Relaxed structures from a DFT study of the etch step *Ni + *OH + HBr(g) → *Ni-Br + H2O(g) (HBr turning OH into H2O; once the site has reacted with 1 HBr) on bare NiO(100)

They can include metastable forms and reference structures, such as a clean host or a free molecule. Learned potentials proposed many of the starting structures, and made any amorphous part.

A slab (Br2Ni48O47), relaxed in r2SCAN+rVV10 with the first 32 atoms held:
97
Lattice="11.7369 0 0 0 11.7369 0 0 0 22.5" pbc="T T F"
O 1.479 1.464 6
O 4.413 1.464 6
O 7.348 1.464 6
O 10.282 1.464 6
Ni 0.016 2.931 6.016
Ni 2.951 2.931 6.016
Ni 5.885 2.931 6.016
Ni 8.819 2.931 6.016
O 1.479 4.398 6
O 4.413 4.398 6
O 7.348 4.398 6
O 10.282 4.398 6
Ni 0.016 5.865 6.016
Ni 2.951 5.865 6.016
Ni 5.885 5.865 6.016
Ni 8.819 5.865 6.016
O 1.479 7.332 6
O 4.413 7.332 6
O 7.348 7.332 6
O 10.282 7.332 6
Ni 0.016 8.799 6.016
Ni 2.951 8.799 6.016
Ni 5.885 8.799 6.016
Ni 8.819 8.799 6.016
O 1.479 10.266 6
O 4.413 10.266 6
O 7.348 10.266 6
O 10.282 10.266 6
Ni 0.016 11.733 6.016
Ni 2.951 11.733 6.016
Ni 5.885 11.733 6.016
Ni 8.819 11.733 6.016
Ni 1.442 1.475 8.016
Ni 10.268 4.39 8.024
O 0.01 5.878 8.045
O 8.79 5.881 8.043
Ni 4.405 10.264 8.048
Ni 10.262 10.264 8.048
O 0.034 0.011 8.084
O 2.902 0.03 8.101
Ni 4.403 1.468 8.066
Ni 7.344 1.472 8.062
Ni 10.264 1.48 8.053
O 0.031 2.899 8.084
O 2.9 2.902 8.105
O 5.857 2.933 8.056
O 8.784 2.931 8.068
Ni 1.442 4.385 8.094
Ni 4.402 4.402 8.051
Ni 7.344 4.395 8.063
O 2.931 5.858 8.06
O 5.862 5.866 8.054
Ni 1.469 7.331 8.053
Ni 4.4 7.328 8.057
Ni 7.332 7.332 8.052
Ni 10.267 7.33 8.054
O 2.939 8.801 8.055
O 5.863 8.8 8.054
O 8.799 8.801 8.051
O 11.735 8.804 8.053
Ni 1.469 10.262 8.062
Ni 7.333 10.266 8.055
O 5.86 11.731 8.056
O 8.797 11.722 8.051
O 10.259 1.397 10.032
O 10.24 4.5 9.974
Ni 5.878 0.003 10.1
Ni 8.767 0.005 10.099
O 4.397 1.468 10.111
O 7.314 1.458 10.113
Ni 5.888 2.935 10.102
Ni 2.991 3.018 10.15
O 1.46 4.412 10.149
O 4.406 4.416 10.098
O 7.308 4.416 10.108
Ni 2.908 5.878 10.106
Ni 5.862 5.87 10.101
Ni 8.774 5.874 10.096
Ni 11.717 5.883 10.088
O 1.454 7.341 10.114
O 4.391 7.331 10.116
O 7.317 7.338 10.112
O 10.25 7.349 10.107
Ni 2.918 8.779 10.096
Ni 5.861 8.79 10.099
Ni 8.774 8.792 10.097
Ni 11.717 8.78 10.096
O 4.408 10.246 10.098
O 10.237 10.236 10.094
O 1.459 10.257 10.106
O 7.32 10.26 10.115
Ni 11.636 11.649 10.12
Ni 3.009 11.658 10.141
Ni 8.808 2.947 10.248
Ni 11.454 3.031 10.457
Br 1.469 1.442 11.467
Br 9.925 3.065 12.546

A slab (Br2Ni48O47), relaxed in r2SCAN+rVV10 with the first 32 atoms held:
97
Lattice="11.7369 0 0 0 11.7369 0 0 0 22.5" pbc="T T F"
O 1.479 1.464 6
O 4.413 1.464 6
O 7.348 1.464 6
O 10.282 1.464 6
Ni 0.016 2.931 6.016
Ni 2.951 2.931 6.016
Ni 5.885 2.931 6.016
Ni 8.819 2.931 6.016
O 1.479 4.398 6
O 4.413 4.398 6
O 7.348 4.398 6
O 10.282 4.398 6
Ni 0.016 5.865 6.016
Ni 2.951 5.865 6.016
Ni 5.885 5.865 6.016
Ni 8.819 5.865 6.016
O 1.479 7.332 6
O 4.413 7.332 6
O 7.348 7.332 6
O 10.282 7.332 6
Ni 0.016 8.799 6.016
Ni 2.951 8.799 6.016
Ni 5.885 8.799 6.016
Ni 8.819 8.799 6.016
O 1.479 10.266 6
O 4.413 10.266 6
O 7.348 10.266 6
O 10.282 10.266 6
Ni 0.016 11.733 6.016
Ni 2.951 11.733 6.016
Ni 5.885 11.733 6.016
Ni 8.819 11.733 6.016
O 8.783 0.009 8.043
Ni 1.445 1.45 8.017
Ni 4.401 4.404 8.048
O 8.784 8.787 8.042
Ni 4.401 10.259 8.045
Ni 10.274 10.268 8.023
O 0.024 0.035 8.083
O 2.916 0.036 8.084
Ni 10.276 1.441 8.088
Ni 4.404 1.467 8.061
Ni 7.334 1.466 8.052
O 0.023 2.901 8.102
O 2.898 2.9 8.101
O 5.863 2.937 8.056
O 8.808 2.929 8.061
Ni 1.461 4.402 8.066
Ni 7.338 4.398 8.057
Ni 10.264 4.399 8.052
O 2.934 5.86 8.055
O 5.866 5.86 8.054
O 8.8 5.86 8.053
O 11.733 5.857 8.056
Ni 1.456 7.343 8.065
Ni 4.399 7.331 8.056
Ni 7.335 7.329 8.052
Ni 10.273 7.341 8.064
O 2.942 8.796 8.051
O 5.864 8.796 8.05
O 11.732 8.788 8.071
Ni 1.445 10.269 8.059
Ni 7.335 10.263 8.053
O 5.86 11.733 8.053
O 10.152 10.249 9.972
O 1.528 10.278 10.038
O 4.4 1.47 10.109
O 7.312 1.465 10.113
O 10.238 1.462 10.143
Ni 5.872 2.933 10.098
Ni 8.773 2.92 10.107
Ni 3 3.014 10.141
Ni 11.628 2.996 10.145
O 1.449 4.404 10.107
O 4.405 4.421 10.098
O 7.322 4.4 10.117
O 10.239 4.417 10.1
Ni 2.909 5.889 10.098
Ni 5.86 5.875 10.099
Ni 8.778 5.874 10.101
Ni 11.715 5.896 10.102
O 1.457 7.325 10.116
O 4.393 7.33 10.114
O 7.315 7.327 10.112
O 10.237 7.316 10.11
Ni 2.908 8.783 10.099
Ni 5.859 8.789 10.096
Ni 8.777 8.788 10.095
O 4.416 10.247 10.091
O 7.301 10.259 10.105
Ni 3.01 11.657 10.124
Ni 5.871 11.731 10.095
Ni 8.766 11.728 10.086
Ni 11.707 8.812 10.252
Ni 11.617 11.476 10.456
Br 1.466 1.486 11.469
Br 11.585 9.936 12.542
